Simulation summary

According to HSE06+D3(BJ), AsTe2 [P2_1, No. 4] has a computed widest gap near the Fermi level of 0.331 eV and a computed gap between filled and empty levels of 0.331 eV. At the optB88-vdW level, RhPt2Al4 [C2/m] shows a density of states within about 0.4 eV of the Fermi level of 0.184 states/eV per atom. At the PBEsol+DMFT level, Fe at the Mo position in MoTaN [P4/nmm, No. 129] (1 out of 8) shows a largest lasting moment of a d shell in the paramagnet of 0.631 μB and a largest instantaneous moment of a d shell of 1.815 μB. At the r2SCAN+rVV10 level, the (10-10) surface of Li2NbF6 [P-31m] (12.8 Å film) shows a work function of 2.81 eV. According to PET-OMat-S (machine-learned potential), Mn substituting for Fe in FeCoAs [P-62m] (1 in 9) has a substitution energy of -0.43 eV. At the PBEsol level, Pb substituting for Ga (next to 4 Sb) in Ga3AlAsSb3 [Pmm2] (1 in 12) shows a computed gap between filled and empty levels of 0.000 eV. According to BEEF-vdW, a neutral Rb vacancy defect in Hg2RbF5 [Immm, No. 71] (supercell size: 32 atoms) has a net spin moment of the cell of 1.011 μB and a largest spin moment on one atom of 0.108 μB. According to PET-MAD-S 1.6 (machine-learned potential), Al7P4As3 [R3, No. 146] has an elastic Debye temperature of 457.8 K. According to r2SCAN+SOC, a neutral W vacancy defect (next to 4 Ta and 4 W) in MoW7Nb2Ta2 [P3m1, No. 156] (supercell size: 36 atoms) has a density of states within about 0.4 eV of the Fermi level of 0.554 states/eV per atom. According to r²SCAN, CdLiAgSiSeS3 [P1, No. 1] has a median energy of the optical transitions of 6.375 eV and an energy of mixing from AgLiCdSiS4 and AgLiCdSiSe4 in the I-4 structure of 2.540 meV/atom. According to PET-OMat-S (machine-learned potential), Se substituting for Sb (site 2 of 3) in Ga6P2AsSb3 [P3m1] (1 in 9) has a substitution energy of -0.62 eV. At the HSE06 level, Au6PdMg2 [C2/m, No. 12] shows a computed band gap of 0.00 eV.